Calculated properties

| Compound | Symmetry | System | Theory | Remark | Result |
|---|---|---|---|---|---|
| AgAl6 | I4/mmm | (001) surface, 13.7 Å film | DFT-LDA | - | mean density of states in a window of roughly ±0.2 eV centred on EF 0.434 states/eV per atom |
| Zn3Pd4Mn | Pmmm, no. 47 | - | HISS | - | computed energy band gap 0.00 eV |
| AuAg3Ca2Ge2S8 | P2, no. 3 | - | DFT (r2SCAN) | - | avg. distance from Ag to its 5 NNs 2.700 Å; avg. distance from Au to its 5 NNs 2.747 Å |
| CuAg | R-3m, no. 166 | (11-20) surface plane, slab thickness = 8.3 Å | DFT (PBEsol) | - | work function Φ 4.40 eV |
| PdPt2Sr6 | P-31m, no. 162 | (11-20) surface plane, slab thickness = 11.0 Å | hybrid DFT (HSE06) | doubtful: it includes the strain energy of another functional's geometry | E_surf 0.59 J m-2 |
| Li2KAsBr6 | R-3, no. 148 | (11-20) surface plane, slab thickness = 10.0 Å | HSEsol | - | computed energy band gap 3.38 eV |
| Sn3TiS3Se5 | Pm, no. 6 | - | PET-OMat-S+D3(BJ) (machine-learned potential) | - | enthalpy of formation -0.59 eV/atom |
| RhIr2Cr | I-4m2, no. 119 | - | DFT (r2SCAN) | - | lattice parameter a 3.794 Å; lattice constant c 7.596 Å |
| AgCs2Cl | Cmcm, no. 63 | (001) surface plane, slab thickness = 4.9 Å | hybrid DFT (HSE06) | doubtful: it includes the strain energy of another functional's geometry | E_surf 0.14 J m-2 |
| tetragonal YC2 | - | S substituting for C, 10% S-doped | vdW-DF3-opt1 | - | mean density of states in a window of roughly ±0.4 eV centred on EF 0.232 states/eV per atom |
| Cr4V5 | I4/mmm, no. 139 | (110) surface plane, slab thickness = 6.1 Å | DFT-LDA | - | mean density of states in a window of roughly ±0.2 eV centred on EF 1.277 states/eV per atom |
| SiO2 | P6322 | Zn substituting for Si, 1 in 12 | SCAN+rVV10 | - | net magnetic moment of the simulation cell (spin only) 2 μ_B; largest local spin magnetic moment μ_spin 0.440 μ_B |
| Ca2RuIr3Si4 | P-4m2 | Y substituting for Ca, 1 in 8 | hybrid DFT (HSE06) | - | substitution energy E_sub -1.18 eV |
| Sr2Fe2OSe2F2 | I4/mmm | (100) surface, 6.0 Å film | DFT (PBEsol) | - | mean nearest-neighbor separation 2.282 Å; height difference between the highest and lowest nuclei in the film 5.667 Å; minimum nearest-neighbour distance 1.916 Å |
| B2 AlNi | Pm-3m, no. 221 | Ir substituting for Ni, 1 in every 16 substituted | vdW-DF-cx | - | mean density of states in a window of roughly ±0.4 eV centred on EF 0.434 states/eV per atom |
| RuTa | - | (010) surface slab, ~10 Å thick, outermost Ru replaced by Ni | hybrid DFT (HSE06) | - | mean density of states in a window of roughly ±0.2 eV centred on EF 0.886 states/eV per atom |